| compound | system | method | remark | shift of the vacuum level from the unmodified surface (against the potential deep in the slab) [eV] |
|---|---|---|---|---|
| H-capped Si(100)-(2×1) dimer surface, one H per dimer atom, after F substitution of 3.4 H per square nanometre | surface unit cell of 1.18 nm² | r2SCAN+rVV10 | this method missed its lab check on level shifts | 0.77 |